HfZrNi4B4 (Cmmm, no. 65); DFT-LDA; electronic DOS in a window of about ±0.2 eV centered on the Fermi energy 0.549 states/eV per atom